rev-vdW-DF2 run on Al(CH3)Cp adsorbed on Al/Cu-terminated θ-CuAl2(101) finished: shortest bond from adsorbate Al to surface Cu = 2.31 Å, shortest bond from adsorbate Al to surface Al = 3.01 Å, shortest bond from adsorbate C to surface Al = 2.37 Å, longest Al-C bond length within the adsorbate = 2.50 Å, longest C-C bond length within the adsorbate = 1.44 Å